DFT results

When Sc2GaN3 [I4/mmm] (-1.5% uniaxial strain along [001]) is calculated with PBEsol, the average lateral strain is 0.443 %.